DFT results

We ran Vashishta (force field) on wurtzite InP [P63mc] (-1.6% biaxial strain in the (11-20) plane) and found that its E$_{strained}$ − E$_{unstrained}$ is 4.569 meV per atom and its mean in-plane stress (negative in compression) is -1.676 GPa.
When CdTlAsSe [R3m] is calculated with PBEsol, the volume per atom is 29.3 Å³ per atom.
When Pd$_{2}$Cd$_{3}$ [No. 164] is calculated with HSE06, the softest optical mode frequency at q = 0 (negative if unstable) is 80.90 cm^-1.
When CaPdP$_{2}$O$_{6}$ [No. 146] is calculated with PBEsol (remark: without LO-TO splitting), the maximum zone-center phonon frequency (no LO-TO splitting) is 1207 cm^-1.
We ran LDA on Ga$_{3}$AlSb$_{4}$ [No. 38] (-1.2% strain applied along the [001] axis) and found that its softest optical mode frequency at q = 0 (negative if unstable) is 40.05 cm^-1.
We ran r2SCAN on AlB2-type niobium diboride (+0.8% (10$\bar{1}$0) biaxial strain) (remark: without LO-TO splitting) and found that its maximum zone-center phonon frequency (no LO-TO splitting) is 802 cm^-1.
When Ba$_{3}$Fe$_{2}$PbS$_{9}$ [No. 164] is calculated with PBEsol, the single-crystal elastic constant C44 is -4.23 GPa and the max. atomic spin moment m$_{s}$ is 2.415 μB.
When Cu$_{7}$Si [No. 225] is calculated with vdW-DF (remark: doubtful: the k-mesh, or the interpolation on it, may be too coarse), the density of states within about 0.2 eV of the Fermi energy is 0.263 states/eV per atom.
When TaWV$_{2}$S$_{8}$ [No. 25] is calculated with rVV10, the density of states within about 0.4 eV of the Fermi energy is 0.469 states/eV per atom, the spin polarisation in the vicinity of the Fermi level is -9.65 %, the polycrystalline shear modulus in the Voigt-Reuss-Hill approximation is 28.06 GPa, the Hill-averaged Young's modulus is 71.56 GPa, the max. atomic spin moment m$_{s}$ is 1.048 μB and the Poisson's ratio ν$_{H}$ in the Hill approximation is 0.275.
When ScAlN$_{2}$ [No. 129] is calculated with MACE-MPA-0+D3(BJ) (machine-learned potential), the volume per atom is 10.0 Å³ per atom.
When ScHfB$_{4}$ [No. 71] is calculated with PBEsol, the intrinsic resistivity at 300 K is 6.4 μΩ·cm.
We ran HSE06 on HfZrCN [No. 25] (remark: without LO-TO splitting) and found that its maximum zone-center phonon frequency (no LO-TO splitting) is 694 cm^-1.
We ran HSE06 on Sr$_{4}$CoCuAg$_{2}$N$_{2}$ [No. 139] and found that its formation energy per atom is -0.33 eV/atom.
When Cu$_{3}$SbSe$_{4}$ [No. 121] is calculated with LDA, the density of states within about 0.4 eV of the Fermi energy is 0.382 states/eV per atom.
When B11 TiAu is calculated with PBEsol, the basal-plane resistivity scaling figure of merit (ρ$_{0λ}$) is 11.23 10⁻¹⁶ Ω m² and the ρ$_{0λ}$ along c is 26.04 10⁻¹⁶ Ω m².
When Au4Ag [C2/m] is calculated with PBEsol, the density of states within about 0.4 eV of the Fermi energy is 0.262 states/eV per atom.
When LiTaO$_{2}$ [No. 194] is calculated with HSE06, the calculated E$_{g}$^dir is 2.716 eV.
We ran HSE06 on BaTiAs$_{2}$O$_{8}$ [No. 147] and found that its electron effective mass is 2.31 m₀.
When KBeSb [No. 194] is calculated with r2SCAN (remark: without LO-TO splitting), the maximum zone-center phonon frequency (no LO-TO splitting) is 499 cm^-1.
We ran PET-OMAD-S (machine-learned potential) on WMoRuPt [No. 47] and found that its polycrystalline shear modulus in the Voigt-Reuss-Hill approximation is 158.1 GPa, its Hill-averaged Young's modulus is 401.3 GPa, its Poisson's ratio ν$_{H}$ in the Hill approximation is 0.269, its isotropic aggregate V$_{P}$ is 5.543 km/s, its transverse wave speed c$_{T}$ in a polycrystalline solid is 3.115 km/s and its Debye characteristic temperature from elastic data is 421.5 K.
We ran PBEsol on BaSnS$_{2}$ [No. 6] and found that its formation energy per atom is -1.35 eV/atom.
When YAgOSe [No. 129] is calculated with HSE06, the volume per atom is 18.3 Å³ per atom.
When Cu$_{3}$AsTe$_{4}$ [No. 121] (-2% strain applied along the [100] axis) is calculated with PBEsol, the density of states within about 0.2 eV of the Fermi energy is 0.387 states/eV per atom, the E$_{strained}$ − E$_{unstrained}$ is 1.299 meV per atom and the uniaxial stress (tension positive) is -0.774 GPa.
We ran MACE-MPA-0 (machine-learned potential) on Cd₄Mg₂SSeTe₄ [Cm] and found that its transverse wave speed c$_{T}$ in a polycrystalline solid is 1.650 km/s and its Debye characteristic temperature from elastic data is 172.1 K.
When Hf$_{2}$ZrS$_{4}$Te$_{2}$ [No. 156] (pressure: 1 GPa) is calculated with HSE06+D3(BJ), the calculated band gap is 0.00 eV.
We ran r2SCAN on La$_{2}$Co$_{4}$AsP$_{3}$ [No. 38] and found that its magnetic moment is 0.33 Bohr magnetons per atom.
When Ag$_{2}$ScSn [No. 123] is calculated with PBEsol, the orientationally averaged ρλ figure of merit is 11.94 10⁻¹⁶ Ω m², the basal-plane resistivity scaling figure of merit (ρ$_{0λ}$) is 13.29 10⁻¹⁶ Ω m², the ρ$_{0λ}$ along c is 9.929 10⁻¹⁶ Ω m², the Poisson's ratio ν$_{H}$ in the Hill approximation is 0.330, the isotropic aggregate V$_{P}$ is 4.154 km/s and the transverse wave speed c$_{T}$ in a polycrystalline solid is 2.094 km/s.
We ran HSE06 on Hg$_{3}$Cd$_{2}$Se$_{5}$ [No. 160] and found that its calculated E$_{g}$^dir is 0.308 eV.
When Y$_{4}$AgAl$_{3}$ [No. 47] is calculated with PBEsol, the volume per atom is 22.9 Å³ per atom.
We ran PET-MAD-S 1.6 (machine-learned potential) on GaAl$_{2}$B$_{2}$N$_{5}$ [No. 160] and found that its bulk modulus is 243 GPa.
When MgLaAu₂Zn₂ [P3̄m1, no. 164] is calculated with vdW-DF2, the calculated band gap is 0.00 eV.
We ran rev-vdW-DF2 on In$_{2}$Ga$_{2}$AsP$_{3}$ [No. 156] (at the lattice parameters of In$_{2}$Al$_{2}$AsP$_{3}$) and found that its calculated band gap is 0.00 eV.